Computed values

* methylated a-SiO₂ slab modeling SiOCH, bearing 2.8 Si-CH₃ groups and 1.4 OH groups per nm², reaction Ru(tmm)(CO)3 → Ru(tmm)(CO)2* + CO (Ru(tmm)(CO)3 = tricarbonyl(trimethylenemethane)ruthenium) at a full inhibitor layer of (3-aminopropyl)triethoxysilane (bound by APTES + H* → SiC7H18NO2* + C2H6O; 0.7 per nm²), 1.45 nm² cell: HSE06-D3(BJ)//r2SCAN+rVV10 (remark: not checked against measurements; one patch of a glass that a learned potential made; the slab may have a lower form) transition-state energy (relative to the separated reactants) 1.22 eV, activation barrier (from the adsorbed state) 1.95 eV, shift of the transition-state energy by the inhibitor (inhibited less uninhibited surface, each at its best site) 0.07 eV, reaction energy (from the separated reactants to the adsorbed products) 1.16 eV, reaction energy (from the separated reactants to the separated products) 1.36 eV
* bare (100) face of TiN, reaction MoCl5 → MoCl4* + Cl* at a full inhibitor layer of CF3C2H4SH (bound by CF3C2H4SH → C3H4SF3* + ½ H2; 5.6 per nm²), 1.78 nm² cell: r2SCAN+rVV10 (remark: not checked against measurements; the top may be a constrained point on the way into the layer) transition-state energy (relative to the separated reactants) 4.27 eV, shift of the transition-state energy by the inhibitor (inhibited less uninhibited surface, each at its best site) 9.90 eV